DFT results

Ni₂(SeO₃)(SeO₄) in Cm by r2SCAN+U+rVV10 -> average electron effective mass 4.50 m_0
Cs₂SBr₆ in Fm-3m by r2SCAN+rVV10 -> average electron effective mass 0.41 m_0
AlCrF₆ in Fm-3m by r2SCAN+U -> average electron effective mass 2.50 m_0
Rb3GdSb2O6 in P-3m1 by DFT (r2SCAN) -> average electron effective mass 0.96 m_0
AcNpTiO₆ in P312 by DFT (r2SCAN) -> average electron effective mass 5.60 m_0
MoP₂O₈ in P2₁2₁2 by r2SCAN+rVV10 -> average electron effective mass 6.40 m_0
Li₂Sr₄Al₂Ta₂ON₈ in P2₁/c by DFT (r2SCAN) -> average electron effective mass 0.50 m_0
Th₂PON in P3m1 by DFT (r2SCAN) -> average electron effective mass 1.20 m_0
BaSr2GaO4F in I4/mcm by DFT (r2SCAN) -> average electron effective mass 0.42 m_0
Ba₂Pb₂Cu₂TaO₈Cl in P4/mmm by DFT (r2SCAN) -> average electron effective mass 1.10 m_0
C18H16N2O4 in P-1 by r2SCAN+rVV10 -> average electron effective mass 3.80 m_0
tetragonal Na3PS4 in P-421c by DFT (r2SCAN) -> average electron effective mass 0.65 m_0
TlIn₅S₈ in Cm by DFT (r2SCAN) -> average electron effective mass 0.59 m_0
KCuAlF₆ in Pnma by DFT (r2SCAN) -> average electron effective mass 16.00 m_0
KPb₂Br₅ in P2₁/c by r2SCAN+rVV10 -> average electron effective mass 1.30 m_0
ScPaS₄ in C2/m by r2SCAN+rVV10 -> average electron effective mass 3.80 m_0
NaCaZnScSi₄O₁₂ in C2 by DFT (r2SCAN) -> average electron effective mass 0.47 m_0
KIBr₆ in P1 by r2SCAN+rVV10 -> average electron effective mass 1.20 m_0
BaCeN₂ in P6₃/mmc by DFT (r2SCAN) -> average electron effective mass 0.70 m_0
Tl2CaThSe4 in P2/m by r2SCAN+rVV10 -> average electron effective mass 1.50 m_0
potassium zinc phosphate in Pna2₁ by DFT (r2SCAN) -> average electron effective mass 0.51 m_0
La₅O₄(TeO₃)₂Br₃ in C2/m by DFT (r2SCAN) -> average electron effective mass 1.30 m_0
LiTa₃O₈ in Pmma by DFT (r2SCAN) -> average electron effective mass 0.92 m_0
PtAu(SO₄)₂ in C2/m by DFT (r2SCAN) -> average electron effective mass 3.30 m_0